| Crystal | Space group | Theory | Electron band mass [m_e] |
|---|---|---|---|
| HfSnSiGeO8 | Imm2 | DFT (PBEsol) | 0.31 |
| CaAl2HfO6 | R32 | DFT (PBE) | 0.70 |